First-principles data

In3Ga4Sb3As4 [R3m, No. 160] (at 3 gigapascals) was studied in GAM, where its volume equals 28.5 Å³ per atom.

In2GaP3 [Immm] was studied in DFT-r2SCAN, where its density equals 5.582 g/cm³, its mean distance to the nearest neighbour equals 2.644 Å, its lattice constant a equals 3.783 Å, its lattice constant b equals 5.403 Å, its lattice constant c equals 11.42 Å and its mean distance from the P site to its 6 nearest neighbours equals 2.691 Å.

Within DFT-PBEsol, TlCrF6 [R-3, No. 148] ((0001) biaxial strain, ε = +1.5%) is found to have a largest spin moment on one atom of 2.708 μB, a magnetocrystalline anisotropy (positive for an easy axis) of -0.002 meV/atom, a magnetocrystalline anisotropy per volume (positive for an easy axis) of -0.028 MJ/m³, an orbital moment of the most magnetic element of -0.045 μB, an energy relative to the unstrained cell of -0.099 meV/atom and a mean in-plane stress, positive in tension of 0.427 GPa.

Gd2CoAl4Pb2 [I4/mmm] was studied in MACE-MPA-0 (machine-learned potential), where its bulk modulus equals 76 GPa.

Within DFT-PBEsol, Ti5MoFe6 [Immm] is found to have a density of states within about 0.4 eV of the Fermi level of 0.857 states/eV per atom, a spin polarisation near the Fermi level of 31.08 % and a largest spin moment on one atom of 0.537 μB.

Hf3Fe2Ni [I4/mmm, No. 139] (I4/mmm atomic arrangement with 67% mixed pairs) was studied in vdW-DF3-opt1, where its volume equals 15.0 Å³ per atom.

C46H26Br6N8O12 [P-1, No. 2] (at 3 gigapascals) was studied in r²SCAN+D3(BJ) (remark: doubtful: the cell isn't fully relaxed; without LO-TO splitting), where its top optical phonon equals 3394 cm⁻¹.

Within GAM, Pt2NiSn [P4/mmm, No. 123] is found to have a volume of 15.6 Å³ per atom.

NbSCl2 [C2, No. 5] was studied in HSE06+D3, where its mean distance from the Cl site to its 2 nearest neighbours equals 2.466 Å.

Pb2CdSnTe4 [R-3m, No. 166] was studied in SevenNet-l3i5 (machine-learned potential), where its volume equals 33.0 Å³ per atom.

Zr2HfTaC2N2 [C2/m] was studied in DFT-PBEsol, where its density of states within about 0.4 eV of the Fermi level equals 0.288 states/eV per atom.

corundum-type vanadium sesquioxide [R-3c, No. 167] ((11-20) biaxial strain, ε = -1%) was studied in DFT (LDA), where its density of states within about 0.2 eV of the Fermi level equals 0.701 states/eV per atom, its spin polarisation near the Fermi level equals 58.99 % and its largest spin moment on one atom equals 0.930 μB. Experimentally, unstrained V2O3 (R-3c) has an ordered moment of 1.2 μB (for V).